Simulation summary

Zr$_{3}$AlN (space group No. 63), T = 600 K; r2SCAN (remark: metallic, and in good metals electrons carry most of the heat; by r2SCAN, their part is 23 W/(m K) at 300 K; the lattice part leaves out scattering by electrons, so may be too high); phononic part of the thermal conductivity: 7.7 W/mK; lattice thermal conductivity κ$_{pure}$ of isotopically pure material: 8.0 W/mK; κ$_{ph}$ with boundary scattering for 100 nm grains: 5.3 W/mK; thermal diffusivity due to phonons: 3.4 mm²/s; isochoric volumetric heat capacity: 2.28 MJ/(m³ K); heat-capacity-weighted anharmonic phonon linewidth as a percentage of frequency: 1.1
Ba$_{2}$MgBi$_{2}$ (space group No. 36); HSE06 + SOC; Seebeck coefficient S of the undoped material at room temperature: -382 μV K⁻¹; Seebeck coefficient S of the undoped material at 600 K: -177 μV K⁻¹; Seebeck coefficient S of the undoped material at 900 K: -102 μV K⁻¹
BaGaGeH (space group No. 156); r2SCAN (remark: signs depend on the cell's orientation); piezoelectric constant d15: 5.9 pC/N; piezoelectric constant d22: -0.3 pC/N; piezoelectric constant d31: -3.8 pC/N; piezoelectric constant d33: 5.3 pC/N
PdSiS$_{3}$ (space group No. 12), T = 600 K; r2SCAN+rVV10; frequency at 50% cumulative lattice thermal conductivity for 100 nm grains: 82 cm-1; frequency at 90% cumulative lattice thermal conductivity for 100 nm grains: 196 cm-1
MgMnCr$_{4}$Se$_{8}$ (space group No. 216), T = 600 K; r2SCAN; frequency at 50% cumulative lattice thermal conductivity for 100 nm grains: 55 cm-1; frequency at 90% cumulative lattice thermal conductivity for 100 nm grains: 117 cm-1
Cu$_{2}$ZnO$_{4}$ (space group No. 227), T = 600 K; r2SCAN; phononic part of the thermal conductivity: 16 W/mK; lattice thermal conductivity κ$_{pure}$ of isotopically pure material: 16 W/mK; κ$_{ph}$ with boundary scattering for 100 nm grains: 8.6 W/mK; thermal diffusivity due to phonons: 4.1 mm²/s; isochoric volumetric heat capacity: 3.81 MJ/(m³ K); heat-capacity-weighted anharmonic phonon linewidth as a percentage of frequency: 1.6
SrSi2 (space group P4332), holes; HSE06 + SOC; absolute Seebeck coefficient S(T = 300 K) at doping level N = 1e+18 cm⁻³: 116 μV K⁻¹; absolute Seebeck coefficient S(T = 300 K) at doping level N = 1e+19 cm⁻³: 141 μV K⁻¹; absolute Seebeck coefficient S(T = 300 K) at doping level N = 1e+20 cm⁻³: 82 μV K⁻¹; absolute Seebeck coefficient S(T = 300 K) at doping level N = 1e+21 cm⁻³: 29 μV K⁻¹
ordered In$_{0.5}$Al$_{0.5}$As (space group No. 160); r2SCAN+rVV10; average vibrational frequency of the indium atoms: 128 cm-1; average vibrational frequency of the aluminum atoms: 286 cm-1; average vibrational frequency of the arsenic atoms: 175 cm-1
Ca$_{4}$P$_{2}$Te (space group No. 122); r2SCAN and r2SCAN+rVV10; ordinary index of refraction n$_{o}$ (E ⊥ c): 2.755; index of refraction for c-polarized light: 2.771
karrooite (MgTi$_{2}$O$_{5}$); r2SCAN; frequency ω of the strongest infrared-active mode: 421 cm-1; integrated IR intensity (strongest peak): 3461 km/mol; total IR intensity: 11537 km/mol; highest polar LO phonon frequency: 904 cm-1
SnB$_{2}$S$_{4}$ (space group No. 66), n-type carriers; r2SCAN + SOC; absolute Seebeck coefficient S(T = 600 K) at doping level N = 1e+18 cm⁻³: -683 μV K⁻¹; absolute Seebeck coefficient S(T = 600 K) at doping level N = 1e+19 cm⁻³: -486 μV K⁻¹; absolute Seebeck coefficient S(T = 600 K) at doping level N = 1e+20 cm⁻³: -293 μV K⁻¹; absolute Seebeck coefficient S(T = 600 K) at doping level N = 1e+21 cm⁻³: -122 μV K⁻¹
AlSiTe (space group R-3m); HSE06; high-frequency dielectric constant: 8.00; optical refractive index: 2.83; birefringence: 0.385; optical reflectivity at photon energies below E$_{g}$: 0.228; electronic polarizability: 13.6 Å³ per formula unit
AuGaSe$_{2}$ (space group No. 84), T = 300 K; r2SCAN+rVV10; frequency at 50% cumulative lattice thermal conductivity for 100 nm grains: 40 cm-1; frequency at 90% cumulative lattice thermal conductivity for 100 nm grains: 125 cm-1
Ca$_{3}$ZnCoO$_{6}$ (space group No. 15); r2SCAN+U; vib. free energy (50 K): 61 meV/atom; vib. free energy (100 K): 60 meV/atom; vib. free energy (200 K): 52 meV/atom; vib. free energy (298 K): 35 meV/atom; vib. free energy (600 K): -52 meV/atom; vib. free energy (1000 K): -223 meV/atom
ZnNi$_{2}$F$_{6}$ (space group No. 136); r2SCAN+U; Zn c-axis RMS displacement at 298 K: 0.073 Å; root mean square atomic displacement (Zn, ⊥ c, 298 K): 0.084 Å; Ni c-axis RMS displacement at 298 K: 0.070 Å; root mean square atomic displacement (Ni, ⊥ c, 298 K): 0.076 Å; F c-axis RMS displacement at 298 K: 0.086 Å; root mean square atomic displacement (F, ⊥ c, 298 K): 0.105 Å
Pt$_{2}$Te (space group No. 194); r2SCAN; electron-phonon resistivity at 300 K: 15.0 micro-ohm cm
LiNiPO4 (space group Cmcm), at 300 K; r2SCAN+U; phononic part of the thermal conductivity: 9.4 W/mK; lattice thermal conductivity κ$_{pure}$ of isotopically pure material: 9.5 W/mK; κ$_{ph}$ with boundary scattering for 100 nm grains: 6.6 W/mK; thermal diffusivity due to phonons: 3.2 mm²/s; isochoric volumetric heat capacity: 2.90 MJ/(m³ K); heat-capacity-weighted anharmonic phonon linewidth as a percentage of frequency: 2.7
Nb$_{2}$P$_{4}$O$_{15}$ (space group No. 4), hole carriers; r2SCAN + SOC (remark: The holes are so heavy that they may hop rather than move in bands, which the calculation assumes); absolute Seebeck coefficient S(T = 600 K) at doping level N = 1e+18 cm⁻³: 800 μV K⁻¹; absolute Seebeck coefficient S(T = 600 K) at doping level N = 1e+19 cm⁻³: 602 μV K⁻¹; absolute Seebeck coefficient S(T = 600 K) at doping level N = 1e+20 cm⁻³: 403 μV K⁻¹; absolute Seebeck coefficient S(T = 600 K) at doping level N = 1e+21 cm⁻³: 205 μV K⁻¹
CsCu$_{3}$S$_{2}$ (space group No. 164); r2SCAN+rVV10; per-axis rms displacement of Cs atoms from equilibrium at 0 K: 0.050 Å; per-axis rms displacement of Cu atoms from equilibrium at 0 K: 0.055 Å; per-axis rms displacement of S atoms from equilibrium at 0 K: 0.057 Å
In1 P1 S1 Se3 (space group P1, no. 1); r2SCAN+rVV10; constant-volume specific heat capacity at 298 K: 0.327 kJ/(kg K)
BaGa$_{2}$As$_{2}$ (space group No. 14), T = 300 K; r2SCAN+rVV10; third-order anharmonic force in classically sampled thermal configurations as a percent of the harmonic force: 20; percentage contribution of four-phonon processes to the scattering of heat-carrying phonons: 5; percent of lattice heat conduction due to interband phonon tunneling: 6
Sc$_{2}$RuIn (space group No. 123), inner-shell 2p electrons of Sc atoms, reference: scandium, in space group 194; r2SCAN; binding energy below the Fermi energy: 398.55 eV; ΔBE: 0.25 eV; core-level binding energy shift due to initial-state effects: -0.17 eV; final-state screening contribution to the chemical shift: 0.43 eV
Ba$_{2}$AgF$_{8}$ (space group No. 71); r2SCAN; per-axis rms displacement of Ag atoms from equilibrium at 0 K: 0.039 Å; per-axis rms displacement of Ba atoms from equilibrium at 0 K: 0.039 Å; per-axis rms displacement of F atoms from equilibrium at 0 K: 0.070 Å
K$_{2}$Ag$_{4}$S$_{3}$ (space group No. 12); HSE06 + SOC; electrical conductivity per relaxation time σ/τ of the undoped material in its most conductive direction at 600 K: 0.0014 ×10¹⁸ per Ω m s; electrical conductivity per relaxation time σ/τ of the undoped material in its most conductive direction at 900 K: 0.042 ×10¹⁸ per Ω m s; relaxation-time-normalized conductivity at 600 K (undoped, second-highest principal value): 0.00061 ×10¹⁸ per Ω m s; relaxation-time-normalized conductivity at 900 K (undoped, second-highest principal value): 0.018 ×10¹⁸ per Ω m s; σ$_{3}$/τ (undoped, 600 K): 0.00038 ×10¹⁸ per Ω m s; σ$_{3}$/τ (undoped, 900 K): 0.010 ×10¹⁸ per Ω m s
SrCu$_{3}$Sn$_{4}$O$_{12}$ (space group No. 204), inner-shell 2p3/2 electrons of Cu atoms; HSE06; core-level-to-VBM binding energy difference: 929.61 eV
chalcopyrite CdGeAs$_{2}$ (space group No. 122); r2SCAN + SOC (remark: The undoped crystal's own electrons and holes change the coefficient by 10 μV/K or more up to 10¹⁹ per cm³ at 600 K and up to 10¹⁹ at 900 K, and the second set's often at heavier doping and lower temperature too. Those values, of which some even have their sign reversed, hang on the gap, and on giving electrons and holes the same relaxation time. r2SCAN usually makes a gap too narrow. HSE06 gives these bands a gap of 0.52 eV); Seebeck coefficient along a at zero doping and T = 300 K: -202 μV K⁻¹; Seebeck coefficient along a at zero doping and T = 600 K: -112 μV K⁻¹; Seebeck coefficient along a at zero doping and T = 900 K: -85 μV K⁻¹; Seebeck coefficient S$_{c}$ of the undoped material at room temperature: -140 μV K⁻¹; Seebeck coefficient S$_{c}$ of the undoped material at 600 K: -107 μV K⁻¹; Seebeck coefficient S$_{c}$ of the undoped material at 900 K: -85 μV K⁻¹
SrGa2O4 (space group P21); r2SCAN (remark: signs depend on the cell's orientation); piezoelectric constant d14: -3.7 pC/N; piezoelectric constant d16: -3.1 pC/N; piezoelectric constant d21: 7.0 pC/N; piezoelectric constant d22: -12.3 pC/N; piezoelectric constant d23: -2.0 pC/N; piezoelectric constant d25: -4.4 pC/N
AgZnGaSe$_{3}$ (space group No. 8); r2SCAN+rVV10 and r2SCAN (remark: signs depend on the cell's orientation); piezoelectric matrix element e$_{31}$ (stress-charge form): -0.02 C/m²; piezoelectric matrix element e$_{32}$ (stress-charge form): 0.02 C/m²; piezoelectric matrix element e$_{33}$ (stress-charge form): -0.08 C/m²; piezoelectric matrix element e$_{35}$ (stress-charge form): -0.09 C/m²
Cr$_{2}$WF$_{8}$ (space group No. 2); r2SCAN+U and HSE06; high-frequency dielectric constant: 2.59; lattice contribution to the permittivity ε$_{latt}$: 5.11; optical refractive index: 1.61; birefringence: 0.066; optical reflectivity at photon energies below E$_{g}$: 0.055; electronic polarizability: 11.8 Å³ per formula unit
double perovskite Ca$_{2}$AlNbO$_{6}$, n-type carriers; HSE06 + SOC; maximum power factor divided by relaxation time at room temperature: 15 ×10¹⁰ W/(m K² s); maximum power factor divided by relaxation time at 600 K: 35 ×10¹⁰ W/(m K² s); maximum power factor divided by relaxation time at 900 K: 42 ×10¹⁰ W/(m K² s)
Sr$_{3}$Ga$_{2}$O$_{6}$ (space group No. 139); r2SCAN + SOC; Seebeck coefficient along a at zero doping and T = 900 K: -532 μV K⁻¹; Seebeck coefficient S$_{c}$ of the undoped material at 900 K: -1048 μV K⁻¹
In$_{2}$Te$_{2}$Se (space group No. 109); r2SCAN+rVV10; dω/dP of the highest-frequency phonon: 6.1 cm-1/GPa; γ$_{i}$ of the highest-frequency mode: 0.42; minimum mode Grüneisen parameter for frequencies at or above 50 cm-1: -0.6; bulk modulus of elasticity: 16 GPa